First-principles data

KTlIn2F4 [Pm] / HSE06 (remark: doubtful: it includes the strain energy of another functional's geometry) / mixing energy relative to KTl3F4 and KIn3F4 in the Pm structure: -9.793 meV atom⁻¹